Simulation summary

optB88-vdW predicts that L12 AlPt3 has a volume of 15.2 Å³ per atom.

PET-OMat-S (machine-learned potential) predicts that MnFe2CoNi8 (space group Pmm2) (+1.2% [010] uniaxial strain) has a volume of 11.1 Å³ per atom.

PBEsol predicts that SnGe (space group Imm2) (+2.4% [010] uniaxial strain) has a volume of 28.9 Å³ per atom.

MACE-MPA-0 (machine-learned potential) gives Sr2ZrGeO6 (space group Fm-3m) a volume of 12.9 Å³ per atom.